Crystal & Symmetry & Case & Theory & Remark & Result \\
\hline
rhombohedral Zr$_2$S$_3$Se & No. 160 & - & DFT-r2SCAN & - & calculated smallest direct gap 1.014 eV \\
rhombohedral Ga$_5$Al$_3$P$_4$As$_4$ & No. 160 & +2% biaxial strain in the (10-10) plane & MACE-MPA-0 (machine-learned potential) & - & E$_{strain}$ 7.905 meV/atom; average in-plane stress (tensile positive) 2.790 GPa \\
monoclinic In$_4$Al$_2$As$_3$Sb$_3$ & No. 8 & on the lattice of In4Al2P3Sb3 & DFT-r2SCAN & - & average nearest-neighbor distance 2.584 angstrom; average distance from the As site to its 4 nearest neighbors 2.558 angstrom \\
trigonal Ga$_2$NAs & No. 156 & +1% uniaxial strain along [11-20] & DFT-PBE & - & N(E) within ~0.2 eV of E$_F$ 0.139 states/eV per atom; E$_{strain}$ 0.612 meV/atom; σ$_{uniaxial}$ (tensile > 0) 1.051 GPa \\
YLuAl2O6 & No. 164 & - & optB88-vdW & - & electron band mass 0.39 m₀ \\
K2PdC2 & P-3m1 & +1.2% uniaxial strain along [0001] & rSCAN & - & volume per atom 23.7 Å3/atom \\
orthorhombic BiSbO$_2$Te$_2$ & No. 65 & at 6 GPa & PBE+D4 & - & N(E) within ~0.2 eV of E$_F$ 0.325 states/eV per atom \\
orthorhombic Cd$_3$Se$_2$Te & No. 36 & -3.6% uniaxial strain along [100], other dimensions held & HSE06@PBE & - & calculated smallest direct gap 1.438 eV \\
tetragonal WMoS$_6$ & No. 123 & - & revPBE & - & volume per atom 26.0 Å3/atom \\
trigonal In$_2$Ge$_2$O$_5$ & No. 164 & - & rVV10 & - & volume per atom 14.0 Å3/atom \\
cubic ZnCNi$_3$ & No. 221 & - & MACE-MPA-0 (machine-learned potential) & - & formation energy from the elements -0.08 eV atom⁻¹ \\
monoclinic Cd$_4$S$_2$SeTe & No. 8 & -3% biaxial strain in the (001) plane, other dimensions held & DFT (LDA) & doubtful: the gap is so narrow that the bands may be inverted & hole conductivity effective mass (directional harmonic mean) 0.166 m₀ \\
Sn2SSe3 & P-3m1 & -1.5% biaxial strain in the (0001) plane & PBE+D3(BJ) & - & E$_{strain}$ 4.448 meV/atom; average in-plane stress (tensile positive) -1.942 GPa \\
hexagonal InAlN$_2$ & No. 187 & - & DFT-PBEsol & without LO-TO splitting & highest-frequency Γ mode without LO–TO splitting 665 1/cm \\
trigonal Cd$_2$SeTe & No. 156 & - & r²SCAN+D3(BJ) & - & volume per atom 31.3 Å3/atom \\
Sr2PbZrO6 & Fm-3m & - & DFT-r2SCAN & - & cell parameter a 8.376 angstrom; ρ 6.439 g/cc; average nearest-neighbor distance 2.248 angstrom; minimum distance from Pb to its nearest neighbors 2.126 angstrom; maximum distance from Pb to its first-shell neighbors 2.126 angstrom \\
rhombohedral BaAl$_2$NbO$_6$ & No. 155 & - & DFT-PBEsol & doubtful & average distance from the Nb site to its 3 nearest neighbors 2.013 angstrom \\
HfNbSi4 & Amm2 & - & DFT-PBE & - & N(E) within ~0.2 eV of E$_F$ 0.466 states/eV per atom \\
Eu6CdIn & P-6m2 & - & DFT-r2SCAN & - & net magnetic moment μ 5.73 μB per atom \\
monoclinic FeCo$_5$ & No. 10 & - & DFT-PBEsol & - & minimum distance from Fe to its nearest neighbors 2.458 angstrom; maximum distance from Fe to its first-shell neighbors 2.480 angstrom \\
Al3Cu & Pm-3m & - & EAM (force field) & - & volume per atom 15.6 Å3/atom \\
tetragonal Ba$_2$AlNbO$_6$ & No. 123 & on the lattice of Pb2AlNbO6 & HSE06@PBE & - & calculated smallest direct gap 2.633 eV \\
monoclinic RbKAu$_6$S$_4$ & No. 8 & -0.75% uniaxial strain along [001] & DFT-PBE & - & volume per atom 29.0 Å3/atom \\
Sb$_2$Te$_3$ & - & 2D sheet & DFT-HSE06 & - & calculated smallest direct gap 1.244 eV \\